DFT results

An O atom (bonded to 1 Ga and 3 Zn at 1.84 to 2.07 Å) in amorphous Ga-Zn oxide (Ga:Zn = 1:2) (defect-free, quenched sample 7) was studied in r²SCAN with semicore states (remark: such values missed their lab check; a learned potential made the glass), where its ¹⁷O quadrupolar coupling constant C_Q equals 2.79 MHz.
An O atom (bonded to 4 Zn; 3.18 Å from the defect) at an O vacancy with one H 3.2 Å away (charge -1; as H on metal; the missing O was bonded to 4 Zn; the metals nearest to the vacant site are Zn at 1.5 Å, Zn at 1.6 Å, Zn at 2.0 Å, Zn at 2.7 Å and Zn at 3.2 Å) in amorphous In-Zn oxide (In:Zn = 1:3) was studied in HSE06 on r²SCAN geometries (remark: such values missed their lab check; a learned potential made the glass; it may ionize in a larger cell; metals trap two of the electrons, and in HSE06 such forms are almost never as stable as charge +1), where its ¹⁷O quadrupolar coupling constant C_Q equals -2.56 MHz.
Within r2SCAN, an O atom (bonded to 1 Ga and 2 Zn; 3.03 Å from the defect) at an O vacancy (charge +2; the missing O was bonded to 1 Ga and 2 Zn; nearest metals Zn at 1.8 Å, Zn at 1.8 Å, Ga at 2.9 Å, Zn at 3.1 Å and Zn at 3.5 Å) in amorphous Ga-Zn-O with Ga:Zn = 1:5 (remark: such values missed their lab check; a learned potential made the glass) is found to have a ¹⁷O quadrupolar coupling constant C_Q of 4.29 MHz and an asymmetry parameter η of the electric field gradient tensor of 0.73.
An O atom (bonded to 2 In and 1 Zn at 1.93 to 2.14 Å) in amorphous In-Zn-O with In:Zn = 5:1 (quenched structure 3, no defects) was studied in LAK on r²SCAN geometries (remark: such values missed their lab check; a learned potential made the glass), where its ¹⁷O quadrupolar coupling constant C_Q equals 4.26 MHz.
Within r2SCAN, an O atom (bonded to 2 In and 2 Zn; 3.07 Å from the defect) at an O vacancy holding two H (charge +2; as one H on metal and a hydroxyl; the missing O was bonded to 1 In and 2 Zn; nearest metals Zn at 1.9 Å, Zn at 2.0 Å, In at 2.1 Å, In at 3.3 Å and Ga at 3.4 Å) in amorphous In-Ga-Zn-O (In:Ga:Zn = 3:1:2) (remark: such values missed their lab check; a learned potential made the glass) is found to have a ¹⁷O quadrupolar coupling constant C_Q of 2.75 MHz and an asymmetry parameter η of the electric field gradient tensor of 0.69.
Within LAK on r²SCAN geometries, an O atom (bonded to 2 In and 1 Ga at 1.88 to 2.14 Å) in amorphous In-Ga-Zn oxide (In:Ga:Zn = 2:3:1) (defect-free, quenched sample 4) (remark: such values missed their lab check; a learned potential made the glass) is found to have a ¹⁷O quadrupolar coupling constant C_Q of 5.88 MHz.
An O atom (bonded to 3 In and 1 Zn at 1.95 to 2.52 Å) in amorphous In-Ga-Zn-O (In:Ga:Zn = 10:1:1) (quenched structure 5, no defects) was studied in r²SCAN with semicore states (remark: such values missed their lab check; a learned potential made the glass), where its ¹⁷O quadrupolar coupling constant C_Q equals -2.87 MHz.
Within HSE06 on r²SCAN geometries, an O atom (bonded to 3 In and 1 Zn; 3.24 Å from the defect) at interstitial H (charge -1; as a hydroxyl; nearest metals Ga at 2.4 Å, Ga at 2.5 Å, Zn at 2.5 Å, In at 2.7 Å and In at 2.7 Å) in amorphous In-Ga-Zn oxide (In:Ga:Zn = 3:2:1) (remark: such values missed their lab check; a learned potential made the glass; it may ionize in a larger cell; metals trap two of the electrons, and in HSE06 such forms are almost never as stable as charge +1) is found to have a ¹⁷O quadrupolar coupling constant C_Q of 2.31 MHz.
Within r2SCAN, an O atom (bonded to 3 Ga; to 4 Ga without the defect; 2.77 Å from the defect) at an O vacancy (charge +2; the missing O was bonded to 3 Ga; nearest metals Ga at 2.6 Å, Ga at 2.7 Å, Ga at 2.8 Å, Ga at 3.0 Å and Ga at 3.4 Å) in amorphous Ga-Zn-O with Ga:Zn = 5:1 (remark: such values missed their lab check; a learned potential made the glass) is found to have a ¹⁷O quadrupolar coupling constant C_Q of 4.36 MHz and an asymmetry parameter η of the electric field gradient tensor of 0.33.
Within r2SCAN, an O atom (bonded to 1 In, 1 Ga and 1 Zn; 3.34 Å from the defect) at interstitial H (charge -1; as a hydroxyl; nearest metals Zn at 2.4 Å, Zn at 2.4 Å, Ga at 2.6 Å, In at 2.7 Å and Ga at 3.0 Å) in amorphous In-Ga-Zn-O (In:Ga:Zn = 1:3:6) (remark: such values missed their lab check; a learned potential made the glass; metals trap two of the electrons, and in HSE06 such forms are almost never as stable as charge +1; includes a lasting rearrangement of the glass) is found to have a ¹⁷O quadrupolar coupling constant C_Q of 4.54 MHz and an asymmetry parameter η of the electric field gradient tensor of 0.83.
Within LAK on r²SCAN geometries, an O atom (bonded to 2 In and 2 Zn; 3.29 Å from the defect) at an O vacancy holding two H (charge +2; as one H on metal and a hydroxyl; the missing O was bonded to 1 In and 3 Zn; nearest metals Zn at 1.9 Å, Zn at 2.0 Å, In at 2.2 Å, Zn at 2.2 Å and Zn at 2.8 Å) in amorphous In-Zn-O with In:Zn = 1:2 (remark: such values missed their lab check; a learned potential made the glass) is found to have a ¹⁷O quadrupolar coupling constant C_Q of 2.90 MHz.
An O atom (bonded to 3 Ga and 1 Zn; 3.15 Å from the defect) at an O vacancy (charge 0; the missing O was bonded to 1 In and 3 Ga; nearest metals Ga at 1.5 Å, Ga at 2.0 Å, Ga at 2.4 Å, In at 2.5 Å and Ga at 3.2 Å) in amorphous In-Ga-Zn oxide (In:Ga:Zn = 1:4:1) was studied in HSE06 on r²SCAN geometries (remark: such values missed their lab check; a learned potential made the glass), where its ¹⁷O quadrupolar coupling constant C_Q equals 2.56 MHz.
Within r2SCAN, an O atom (bonded to 3 Ga; 3.11 Å from the defect) at an O vacancy holding one H (charge +1; as H on metal; the missing O was bonded to 3 Ga; nearest metals Ga at 1.6 Å, Ga at 2.8 Å, Ga at 3.0 Å, Ga at 3.1 Å and Ga at 3.3 Å) in Ga2O3 (amorphous) (remark: such values missed their lab check; a learned potential made the glass) is found to have a ¹⁷O quadrupolar coupling constant C_Q of 6.08 MHz and an asymmetry parameter η of the electric field gradient tensor of 0.07.
An O atom (bonded to 2 Ga and 2 Zn; to 1 Ga and 2 Zn without the defect; 2.96 Å from the defect) at interstitial H (charge +1; as a hydroxyl; nearest metals Ga at 2.2 Å, Zn at 2.4 Å, Zn at 2.4 Å, Zn at 2.5 Å and In at 2.7 Å) in amorphous InGaZnO4 (cooled at 3 K/ps) was studied in r2SCAN (remark: such values missed their lab check; a learned potential made the glass), where its ¹⁷O quadrupolar coupling constant C_Q equals 4.09 MHz and its asymmetry parameter η of the electric field gradient tensor equals 0.27.
An O atom (bonded to 1 Ga and 2 Zn; 2.93 Å from the defect) at interstitial H (charge -1; as a hydroxyl; nearest metals In at 2.7 Å, Zn at 2.7 Å, Ga at 2.8 Å, Zn at 2.8 Å and Zn at 3.3 Å) in amorphous In-Ga-Zn-O (In:Ga:Zn = 5:1:6) was studied in LAK on r²SCAN geometries (remark: such values missed their lab check; a learned potential made the glass; it may ionize in a larger cell; metals trap two of the electrons, and in HSE06 such forms are almost never as stable as charge +1), where its ¹⁷O quadrupolar coupling constant C_Q equals 4.91 MHz.
Within HSE06 on r²SCAN geometries, an O atom (bonded to 4 In; 3.51 Å from the defect) at interstitial H (charge -1; as H on metal; nearest metals In at 2.1 Å, In at 2.2 Å, In at 2.4 Å, In at 2.5 Å and In at 3.2 Å) in In2O3 (amorphous) (remark: such values missed their lab check; a learned potential made the glass; usually not the lowest form at this charge; includes a lasting rearrangement of the glass) is found to have a ¹⁷O quadrupolar coupling constant C_Q of -1.90 MHz.
Within r2SCAN, an O atom (bonded to 3 In and 2 Zn; 3.30 Å from the defect) at an O vacancy (charge +2; the missing O was bonded to 3 In and 1 Zn; nearest metals In at 2.0 Å, Zn at 2.4 Å, In at 2.5 Å, In at 2.6 Å and Zn at 3.2 Å) in amorphous In-Zn-O with In:Zn = 2:1 (remark: such values missed their lab check; a learned potential made the glass) is found to have a ¹⁷O quadrupolar coupling constant C_Q of -2.35 MHz and an asymmetry parameter η of the electric field gradient tensor of 0.84.
Within HSE06 on r²SCAN geometries, an O atom (bonded to 1 In and 2 Ga; 2.22 Å from the defect) at an O vacancy holding one H (charge -1; as H on metal; the missing O was bonded to 1 In and 2 Ga; nearest metals Ga at 1.3 Å, Ga at 1.8 Å, In at 2.4 Å, Ga at 3.1 Å and Ga at 3.6 Å) in amorphous In-Ga-O with In:Ga = 1:5 (remark: such values missed their lab check; a learned potential made the glass; the structure isn't a minimum in HSE06; it may ionize in a larger cell; metals trap two of the electrons, and in HSE06 such forms are almost never as stable as charge +1) is found to have a ¹⁷O quadrupolar coupling constant C_Q of 5.03 MHz.
An O atom (of a hydroxyl; neighbours Zn at 2.01 Å (which has 4 O), Zn at 2.05 Å (4 O), In at 2.42 Å (5 O); H at 0.997 Å; 1.0 Å from the defect) at an O vacancy holding two H (charge +2; as one H on metal and a hydroxyl; the missing O was bonded to 2 In and 2 Zn; nearest metals In at 2.1 Å, In at 2.2 Å, Zn at 2.6 Å, Zn at 3.1 Å and Zn at 3.2 Å) in amorphous In-Ga-Zn-O (In:Ga:Zn = 2:1:3) was studied in LAK on r²SCAN geometries (remark: such values missed their lab check; a learned potential made the glass), where its ¹⁷O quadrupolar coupling constant C_Q equals -4.43 MHz and its asymmetry parameter η of the electric field gradient tensor equals 0.20.
An O atom (bonded to 3 In at 2.02 to 2.09 Å) in amorphous In-Ga oxide (In:Ga = 3:1) (defect-free, quenched sample 7) was studied in r²SCAN with semicore states (remark: such values missed their lab check; a learned potential made the glass), where its ¹⁷O quadrupolar coupling constant C_Q equals 5.49 MHz.
An O atom (bonded to 3 In; 3.21 Å from the defect) at interstitial H (charge -1; as H on metal; nearest metals Zn at 1.7 Å, In at 1.8 Å, Zn at 2.8 Å, Ga at 3.1 Å and In at 3.2 Å) in amorphous In-Ga-Zn-O (In:Ga:Zn = 3:1:1) was studied in HSE06 on r²SCAN geometries (remark: such values missed their lab check; a learned potential made the glass; usually not the lowest form at this charge), where its ¹⁷O quadrupolar coupling constant C_Q equals 5.64 MHz.
An O atom (bonded to 1 In and 3 Zn; 3.42 Å from the defect) at interstitial H (charge +1; as a hydroxyl; nearest metals Zn at 2.3 Å, Zn at 2.4 Å, Zn at 2.5 Å, Zn at 2.5 Å and Zn at 2.8 Å) in amorphous In-Zn-O with In:Zn = 1:5 was studied in HSE06 on r²SCAN geometries (remark: such values missed their lab check; a learned potential made the glass), where its ¹⁷O quadrupolar coupling constant C_Q equals 2.47 MHz.
Within r2SCAN, an O atom (bonded to 2 Ga and 2 Zn; 2.72 Å from the defect) at an O vacancy (charge 0; the missing O was bonded to 2 Ga and 1 Zn; nearest metals Ga at 1.5 Å, Ga at 1.5 Å, Zn at 2.3 Å, Ga at 2.9 Å and Ga at 3.3 Å) in amorphous Ga-Zn-O with Ga:Zn = 2:1 (remark: such values missed their lab check; a learned potential made the glass) is found to have a ¹⁷O quadrupolar coupling constant C_Q of 3.63 MHz and an asymmetry parameter η of the electric field gradient tensor of 0.68.
An O atom (bonded to 2 Ga and 1 Zn at 1.81 to 1.95 Å) (the lower in coupling of 2 such) in amorphous Ga-Zn-O with Ga:Zn = 1:1 (quenched structure 4, no defects) was studied in LAK on r²SCAN geometries (remark: such values missed their lab check; a learned potential made the glass; the sign means little, as η is near 1), where its ¹⁷O quadrupolar coupling constant C_Q equals -4.23 MHz.